Compound, Case, Method, Remark, Result
freestanding (101)-oriented tetragonal Hf0.5Zr0.5O2 (P42/nmc) thin film with a thickness of 6 cation layers, "indexed on a 3.6 × 3.6 × 5.2 Å cell, Hf and Zr in alternate planes, with 2 H2O taken up on each face, doped with 1 Si for Hf per 45 Å² cell, dopants in the second cation layer at the face with the higher vacuum level before doping", r2SCAN on r2SCAN+rVV10 geometries, not checked against measurements; sensitive to the arrangement of H, "ΔE_vac(doped) − ΔE_vac(undoped), both taken as the originally higher-E_vac face minus the originally lower one -0.02 eV"
a free-standing (0001) film of 7 cation layers cut from wurtzite (P63mc) GaN, "2×2 cell, with 3 × (OH⁻ added on the positive face and H⁺ added on the negative face), doped with 1 Sc for Ga per 35 Å² cell, dopants in the outermost cation layer at the polarization's negative face", r2SCAN on r2SCAN+rVV10 geometries, not checked against measurements; sensitive to the arrangement of H, dopant-induced shift in the vacuum-level step ΔE_vac (P+ surface minus P− surface) -0.06 eV
"m-ZrO2 (-111) slab in vacuum (P21/c, 6 cation layers)", "with 2 H2O taken up on each face, doped with 1 Sr for Zr and 1 O vacancy per 44 Å² cell, dopants in the second cation layer", r2SCAN+rVV10, not checked against measurements; sensitive to the arrangement of H, doping-induced change in the vacuum level difference (dopant-side surface minus opposite surface) -0.62 eV
freestanding (101)-oriented tetragonal ZrO2 (P42/nmc) thin film with a thickness of 6 cation layers, "indexed on a 3.6 × 3.6 × 5.2 Å cell, with 2 H2O taken up on each face, doped with 1 Si for Zr per 45 Å² cell, dopants in the second cation layer", r2SCAN on r2SCAN+rVV10 geometries, not checked against measurements; sensitive to the arrangement of H, doping-induced change in the vacuum level difference (dopant-side surface minus opposite surface) 0.30 eV
a free-standing (111) film of 6 cation layers cut from polar orthorhombic (Pca21) HfO2, "polar axis c, with 1 × (OH⁻ added on the positive face and H⁺ added on the negative face), doped with 2 N for O and 1 O vacancy per 45 Å² cell, dopants in the middle layers", r2SCAN+rVV10, not checked against measurements; the doped film is only metastable; sensitive to the arrangement of H; its sign can depend on which middle layer the dopants took, dopant-induced shift in the vacuum-level step ΔE_vac (P+ surface minus P− surface) 0.11 eV
a free-standing (101) film of 6 cation layers cut from tetragonal (P42/nmc) HfO2, "indexed on a 3.6 × 3.6 × 5.2 Å cell, with 2 H2O taken up on each face, doped with 2 Al for Hf and 1 O vacancy per 45 Å² cell, dopants in the second cation layer at the face with the lower vacuum level before doping", LDA on r2SCAN+rVV10 geometries, not checked against measurements; includes the doped film's leaving its phase; sensitive to the arrangement of H, "ΔE_vac(doped) − ΔE_vac(undoped), both taken as the originally higher-E_vac face minus the originally lower one 2.31 eV"
"m-Hf0.5Zr0.5O2 (-111) slab in vacuum (P21/c, 6 cation layers)", "Hf and Zr in alternate planes, with 2 H2O taken up on each face, doped with 1 La for Hf and 1 interstitial H per 44 Å² cell, dopants in the outermost cation layer at the face with the higher vacuum level before doping", r2SCAN on r2SCAN+rVV10 geometries, not checked against measurements; sensitive to the arrangement of H, "ΔE_vac(doped) − ΔE_vac(undoped), both taken as the originally higher-E_vac face minus the originally lower one -0.22 eV"
a free-standing (001) film of 6 cation layers cut from polar orthorhombic (Pca21) ZrO2, "polar axis c, 1×2 cell, with 2 × (OH⁻ added on the positive face and H⁺ added on the negative face), doped with 1 La for Zr and 1 interstitial H per 53 Å² cell, dopants in the outermost cation layer at the polarization's positive face", LDA on r2SCAN+rVV10 geometries, not checked against measurements; sensitive to the arrangement of H, dopant-induced shift in the vacuum-level step ΔE_vac (P+ surface minus P− surface) -0.33 eV